Calculated properties

1. TiTa$_2$Co$_3$Si$_2$P (space group No. 44): HSE06 calculated minimum vertical gap between the valence and conduction bands 2.11 eV, calculated electronic band gap E$_g$ with SOC included 1.83 eV
2. Y$_5$Zr$_{16}$N$_{24}$ (space group No. 164): r2SCAN shear modulus 99 GPa, Young modulus 248 GPa
3. CuPt-ordered In$_{0.5}$Ga$_{0.5}$P: r2SCAN average volume per atom 23 Å^3/atom
4. Ti$_3$Si$_2$N$_6$ (space group No. 166): r2SCAN formation enthalpy -1.5 eV/atom
5. Ag$_3$Au$_8$ (space group No. 12), (010) surface: r2SCAN workfunction 4.8 eV
6. GdYSc$_3$GaO$_6$(O$_2$)$_3$ (space group No. 1): r2SCAN (remark: the magnetic order is undecided) maximum on-site magnetic moment 6.85 μ_B, spontaneous magnetization 0.40 T, energy by which FM order is favored over the best competing order -1 meV per magnetic atom
7. V$_5$W$_4$S (space group No. 63): r2SCAN shear modulus 113 GPa, Young modulus 295 GPa
8. Ti5Ta2N8 (space group R-3m), (0001) surface: r2SCAN surface energy 0.6 J/m2
9. Cu$_2$NS$_4$ (space group No. 10), (001) surface: r²SCAN+rVV10 workfunction 4.2 eV
10. CaNi$_4$O$_8$ (space group No. 194): r²SCAN+U+rVV10 bulk modulus B 110 GPa
11. NaLiHgSiS$_4$ (space group No. 82), (001) surface: r²SCAN+rVV10 (remark: from the mean of two faces 1.4 eV apart; about 0.5 eV more on a face of like energy) semilocal IP 5.82 eV, electron affinity χ from a semilocal functional 3.23 eV
12. HfTi$_2$Sn$_3$B$_2$O$_9$N$_2$ (space group No. 149): r2SCAN net magnetization 0.0 Bohr magnetons per atom